DFT results

With DFT-PBEsol, we obtain for a neutral Ni vacancy in Y2CoNiB2N2 (P-4m2) (32-atom cell) an average outward displacement of the defect's nearest neighbors of 0.072 Å and a maximum atomic displacement in the host lattice of 0.079 Å.
Calculations on a neutral Pd-on-Pt antisite (next to 5 Ge, 2 Pd, 2 Pt and 1 Si) in Pd3Pt5Si2Ge6 (Pm) (32-atom cell) with DFT-r2SCAN yield an average outward displacement of the defect's nearest neighbors of -0.005 Å and a maximum atomic displacement in the host lattice of 0.034 Å.
With DFT-r2SCAN, we obtain for a neutral gold antisite on the scandium site (site 3 of 3) in Sc5Co2Au (Fmmm) (32 atoms per supercell) an average outward displacement of the defect's nearest neighbors of 0.189 Å and a maximum atomic displacement in the host lattice of 0.376 Å.
Calculations on a neutral lead vacancy (site 3 of 3) in PbCdS2 (P1) (24 atoms per supercell) with DFT-r2SCAN yield an average outward displacement of the defect's nearest neighbors of 0.072 Å and a maximum atomic displacement in the host lattice of 0.152 Å.
With DFT-PBEsol, we obtain for a neutral Mn vacancy in CrMn2Ga (Fm-3m) (32-atom cell) (remark: doubtful) an average outward displacement of the defect's nearest neighbors of -0.102 Å and a maximum atomic displacement in the host lattice of 0.233 Å.
Calculations on a neutral Ga-on-Al antisite (site 2 of 3) in Ga2Al3N2P3 (P1) (30-atom cell) with DFT-r2SCAN yield an average outward displacement of the defect's nearest neighbors of 0.029 Å and a maximum atomic displacement in the host lattice of 0.029 Å.
Calculations on a neutral ruthenium vacancy (site 5 of 5) in Ru5Rh (C2/m) (36 atoms per supercell) with DFT-r2SCAN yield an average outward displacement of the defect's nearest neighbors of -0.016 Å and a maximum atomic displacement in the host lattice of 0.047 Å.
With DFT-r2SCAN, we obtain for a neutral phosphorus antisite on the antimony site (site 3 of 4) in InGa4PSb4 (R3m) (30 atoms per supercell) an average outward displacement of the defect's nearest neighbors of -0.205 Å and a maximum atomic displacement in the host lattice of 0.220 Å.
Calculations on a neutral La vacancy (next to 2 Pt, 1 S and 3 Se) in La6PtSe3S2 (P-1) (36-atom cell) with DFT-r2SCAN yield an average outward displacement of the defect's nearest neighbors of 0.049 Å and a maximum atomic displacement in the host lattice of 0.112 Å.
With DFT-r2SCAN, we obtain for a neutral Mn vacancy (site 2 of 2) in K2Mn3S4 (P2/c) (36-atom cell) (remark: not the ground state) an average outward displacement of the defect's nearest neighbors of 0.239 Å and a maximum atomic displacement in the host lattice of 0.347 Å.
With DFT-r2SCAN, we obtain for a neutral oxygen vacancy (next to 3 Bi) in AgBi2O3F (P2_1/m) (28 atoms per supercell) an average outward displacement of the defect's nearest neighbors of -0.084 Å and a maximum atomic displacement in the host lattice of 0.361 Å.
With DFT-r2SCAN, we obtain for a neutral N vacancy (next to 3 Hf and 3 Ti) in Hf2Ti2N3 (P-1) (35-atom cell) an average outward displacement of the defect's nearest neighbors of 0.041 Å and a maximum atomic displacement in the host lattice of 0.107 Å.
With DFT-r2SCAN, we obtain for a neutral Al vacancy in LaAl2Si2 (I4/mmm) (45-atom cell) an average outward displacement of the defect's nearest neighbors of -0.036 Å and a maximum atomic displacement in the host lattice of 0.073 Å.
With DFT-r2SCAN, we obtain for a neutral silver vacancy (site 2 of 3) in Ag5Al (P4/mmm) (24 atoms per supercell) an average outward displacement of the defect's nearest neighbors of -0.040 Å and a maximum atomic displacement in the host lattice of 0.086 Å.
With DFT-r2SCAN, we obtain for a neutral Si vacancy (site 6 of 6) in Sn2Ge2Si3 (Cm) (42-atom cell) (remark: doubtful: a label or description may not fit the structure that was computed) an average outward displacement of the defect's nearest neighbors of -0.561 Å.
Calculations on a neutral chromium vacancy (site 1 of 2) in Cr2MoVO6 (R3) (40 atoms per supercell) with DFT-PBEsol yield an average outward displacement of the defect's nearest neighbors of 0.078 Å and a maximum atomic displacement in the host lattice of 0.185 Å.
With DFT-HSE06, we obtain for a neutral sulfur antisite on the selenium site (site 1 of 2) in Cd6SSe5 (P31m) (36 atoms per supercell) an average outward displacement of the defect's nearest neighbors of -0.084 Å and a maximum atomic displacement in the host lattice of 0.095 Å.
With DFT-r2SCAN, we obtain for a neutral magnesium vacancy (next to 4 Ga and 8 Mg) in Mg6GaSn (P4/mmm) (32 atoms per supercell) an average outward displacement of the defect's nearest neighbors of -0.052 Å and a maximum atomic displacement in the host lattice of 0.150 Å.
Calculations on a neutral mercury vacancy (site 1 of 2) in MgCd2Hg2Te5 (Cm) (30 atoms per supercell) with DFT-r2SCAN yield an average outward displacement of the defect's nearest neighbors of -0.247 Å and a maximum atomic displacement in the host lattice of 0.255 Å.
With r²SCAN+D3(BJ), we obtain for a neutral selenium vacancy (site 1 of 6) in Ga3AlTeSe3 (P3m1) (64 atoms per supercell) (remark: doubtful: the cell, or its vacuum, may be too small for this result) an average outward displacement of the defect's nearest neighbors of 0.655 Å and a maximum atomic displacement in the host lattice of 0.670 Å.
Calculations on a neutral magnesium vacancy in MgRhNiIn (F-43m) (32 atoms per supercell) with DFT-r2SCAN yield an average outward displacement of the defect's nearest neighbors of -0.010 Å and a maximum atomic displacement in the host lattice of 0.045 Å.
Calculations on a neutral calcium vacancy in CaIr2SiGe (I4mm) (25 atoms per supercell) with DFT-r2SCAN yield an average outward displacement of the defect's nearest neighbors of -0.002 Å and a maximum atomic displacement in the host lattice of 0.058 Å.
Calculations on a neutral scandium vacancy (site 2 of 2) in Sc4TiN5 (I4/mmm) (50 atoms per supercell) with DFT-r2SCAN yield an average outward displacement of the defect's nearest neighbors of 0.102 Å and a maximum atomic displacement in the host lattice of 0.146 Å.
With DFT-r2SCAN, we obtain for a neutral indium antisite on the gold site (site 2 of 2) in PdAu4In2 (Cmmm) (28 atoms per supercell) an average outward displacement of the defect's nearest neighbors of 0.017 Å and a maximum atomic displacement in the host lattice of 0.137 Å.
Calculations on a neutral hydrogen vacancy (3-fold site) in CsPH (P1) (36 atoms per supercell) with DFT-HSE06 yield an average outward displacement of the defect's nearest neighbors of 0.028 Å and a maximum atomic displacement in the host lattice of 0.140 Å.
Calculations on a neutral B vacancy in KBO2 (R-3c) (48-atom cell) with DFT-HSE06 yield an average outward displacement of the defect's nearest neighbors of -0.291 Å and a maximum atomic displacement in the host lattice of 1.275 Å.
Calculations on a neutral germanium antisite on the bismuth site in La6GeBi2Te3 (C2/m) (36 atoms per supercell) with DFT-r2SCAN yield an average outward displacement of the defect's nearest neighbors of -0.160 Å and a maximum atomic displacement in the host lattice of 0.193 Å.
With DFT-r2SCAN, we obtain for a neutral phosphorus antisite on the gallium site (site 7 of 8) in Ga8PAs6Sb (Pm) (32 atoms per supercell) an average outward displacement of the defect's nearest neighbors of 0.005 Å and a maximum atomic displacement in the host lattice of 0.097 Å.
With DFT-r2SCAN, we obtain for a neutral magnesium antisite on the copper site in MgIrCu2 (P4/mmm) (32 atoms per supercell) an average outward displacement of the defect's nearest neighbors of 0.040 Å and a maximum atomic displacement in the host lattice of 0.088 Å.
With DFT-r2SCAN, we obtain for a neutral gallium vacancy (site 5 of 6) in InGa6P7 (R3m) (42 atoms per supercell) an average outward displacement of the defect's nearest neighbors of -0.067 Å and a maximum atomic displacement in the host lattice of 0.077 Å.
With DFT-r2SCAN, we obtain for a neutral hafnium antisite on the zirconium site in Hf2ZrTiN2 (Amm2) (24 atoms per supercell) an average outward displacement of the defect's nearest neighbors of -0.025 Å and a maximum atomic displacement in the host lattice of 0.027 Å.
Calculations on a neutral sulfur vacancy (site 1 of 4) in Zn3S2Se (Pm) (24 atoms per supercell) with DFT-r2SCAN yield an average outward displacement of the defect's nearest neighbors of -0.141 Å and a maximum atomic displacement in the host lattice of 0.706 Å.